CsCdZn3As3 (Pmm2) | r²SCAN+rVV10 | calculated VBM–CBM gap 0.26 eV